DFT results

Q: What does LDA on r2SCAN+rVV10 geometries give for a free-standing (100) film of 3 cation layers cut from monoclinic (P21/c) HfO2 (bare) (remark: not checked against measurements; it may have no barrier to the lower form; only metastable)?
A: The surface energy (mean of both faces) is 2.42 J m⁻², the relative energy ΔE referenced to monoclinic P21/c bulk is 1369.4 meV per cation and the magnitude of the vacuum-level step across the film is 1.04 eV.

Task: estimate the r2SCAN+rVV10 result for a freestanding (110)-oriented tetragonal Hf$_{0.5}$Zr$_{0.5}$O$_{2}$ (P42/nmc) thin film with a thickness of 6 cation layers (top and bottom each with 1 replacement(s) of one O by 2 F per 26 Å² cell, alternating atomic layers of Hf and Zr, (hkl) in the 3.6 × 3.6 × 5.2 Å setting) (remark: not checked against measurements; it may have no barrier to the lower form; only metastable).
Answer: surface energy (mean of both faces, relative to the crystal and free HF and H2O at 0 K) 0.47 J m⁻², formation energy relative to bulk monoclinic P21/c and gas-phase HF and H$_{2}$O at 0 K 223.1 meV per cation, surface reaction energy for HF on the bare film, per O swapped for 2 F with H$_{2}$O eliminated (negative if downhill) -2.819 eV, energy relative to the most stable structure found for this film 130 meV per cation, magnitude of the vacuum-level step across the film 0.06 eV and ionization energy shift with respect to the bare film (referenced to the bulk band edge, average of both faces) 0.41 eV

Task: estimate the r2SCAN+rVV10 result for a slab model of the orthorhombic Pca21 ZrO$_{2}$ (011) surface (free-standing, 8 cation layers) (in-plane lattice biaxially strained by -3%, c is the polar axis, negative face decorated with H⁺ and positive face with OH⁻, each at 1 per 36 Å²) (remark: not checked against measurements; it may have no barrier to the lower form; only metastable).
Answer: surface energy (mean of both faces, relative to the equally strained crystal and free H2O at 0 K) 1.28 J m⁻², energy relative to the bulk monoclinic (P21/c) phase without strain and free H2O at 0 K 464.6 meV per cation and energy relative to the most stable structure found for this film 15 meV per cation